At the DFT (PBEsol) level, wurtzite GeC (P6₃mc) (initially wurtzite) shows a formation energy from the elements of 0.36 eV per atom.
According to MACE-MPA-0 (machine-learned potential), rhombohedral ZrHf₂SiO₈ (R3m) has a formation energy from the elements of -3.13 eV per atom.
According to DFT (r2SCAN), trigonal Mg₃O₂Se (P3̄m1) has a formation energy from the elements of -2.15 eV per atom.
According to rSCAN, Ga2PSb (R-3m) (remark: doubtful: it includes the strain energy of another functional's geometry) has a formation energy from the elements of 0.00 eV per atom.
At the DFT (PBEsol) level, rhombohedral TaLi₂SbO₆ (R3) shows a formation energy from the elements of -2.28 eV per atom.
At the SevenNet-0 (machine-learned potential) level, rhombohedral zinc hafnium tin oxide (Zn₂HfSnO₆) (R3) shows a formation energy from the elements of -2.11 eV per atom.
At the DFT (PBE) level, Er2Ni21B6 (Fm-3m) shows a formation energy from the elements of -0.35 eV per atom.
At the MACE-MPA-0+D3(BJ) (machine-learned potential) level, Cs2S3 (Cmc21) shows a formation energy from the elements of -0.97 eV per atom.
At the optB88-vdW level, monoclinic Ge₇Si₅ (C2) shows a formation energy from the elements of 0.02 eV per atom.
When NiAl (B2, Pm-3m) is measured, the formation enthalpy is -120 kJ/mol, or -0.61 eV/atom. At the DFT (PBE) level, orthorhombic intermetallic NiAl (Amm2) (Pm starting geometry) shows a formation energy from the elements of -0.47 eV per atom.
According to SevenNet-0 (machine-learned potential), cubic intermetallic TaMnNiAl (F4̄3m) has a formation energy from the elements of -0.39 eV per atom.
At the DFT (PBE) level, orthorhombic hafnium zirconium tungsten nitride (Hf₂ZrWN₄) (Cmmm) (remark: doubtful: it includes the strain energy of another functional's geometry) shows a formation energy from the elements of -1.29 eV per atom.
In experiments on PbSiO3 (phase not stated), the formation enthalpy is -2.3749 eV/atom (298 K). According to DFT (PBE), cubic PbSiO₃ (Pm3̄m) has a formation energy from the elements of -1.77 eV per atom.
According to DFT (PBE), rhombohedral intermetallic RuNi (R3̄m) has a formation energy from the elements of 0.16 eV per atom.
At the PBEsol+D3(BJ) level, monoclinic In₂SeS (Cm) shows a formation energy from the elements of -0.54 eV per atom.
At the DFT (PBE) level, monoclinic vanadium tantalum tungsten carbide (V₂TaWC₄) (C2/m) (remark: doubtful: it includes the strain energy of another functional's geometry) shows a formation energy from the elements of -0.36 eV per atom.
According to DFT (PBE), MgZnO2 (C2/m) has a formation energy from the elements of -1.98 eV per atom.
According to DFT (PBEsol), BaCaHf2O6 (Amm2) has a formation energy from the elements of -3.44 eV per atom.
According to PET-OMat-S (machine-learned potential), trigonal gallium scandium hydride (GaSc₂H₉) (P3̄m1) has a formation energy from the elements of -0.01 eV per atom.
At the PET-OMat-S (machine-learned potential) level, cubic lithium lead titanium hydride (LiPbTiH₆) (F4̄3m) shows a formation energy from the elements of 0.08 eV per atom.
At the DFT (r2SCAN) level, trigonal MoW₃Se₆Te₂ (P3m1) (remark: doubtful: it includes the strain energy of another functional's geometry) shows a formation energy from the elements of -0.48 eV per atom.
At the DFT-LDA level, tetragonal In₃PAs₂ (I4̄m2) shows a formation energy from the elements of -0.21 eV per atom.
At the LAK level, Ti2HfCN2 (I4/mmm) (remark: doubtful: it includes the strain energy of another functional's geometry) shows a formation energy from the elements of -1.53 eV per atom.
At the DFT (PBE) level, monoclinic intermetallic ErSmTa₂Co₂₂ (Cm) shows a formation energy from the elements of -0.09 eV per atom.
At the DFT (PBE) level, tetragonal thallium telluride (Tl₂Te₅) (I4/m) shows a formation energy from the elements of -0.13 eV per atom.
According to PET-OMat-S (machine-learned potential), monoclinic In₂Cu₂S₃Se (C2) has a formation energy from the elements of -0.48 eV per atom.
According to PBE+D3, monoclinic Al₂GaBN₄ (Cm) (remark: doubtful: it includes the strain energy of another functional's geometry) has a formation energy from the elements of -0.74 eV per atom.
At the DFT (r2SCAN) level, tetragonal BiLiGe₂O₆ (P4/mmm) shows a formation energy from the elements of -1.58 eV per atom.
According to revPBE, monoclinic zirconium bismuth phosphide (Zr₄Bi₅P₃) (Pm) (remark: doubtful: it includes the strain energy of another functional's geometry) has a formation energy from the elements of -0.44 eV per atom.
According to PBE+D3(BJ), trigonal niobium titanium sulfide (NbTiS₄) (P3̄m1) has a formation energy from the elements of -1.28 eV per atom.
According to DFT (PBEsol), tetragonal intermetallic NaAlGa (P4/nmm) has a formation energy from the elements of -0.06 eV per atom.
According to DFT (PBE), orthorhombic Ca₂Na₂SbAs (Pmm2) has a formation energy from the elements of -0.52 eV per atom.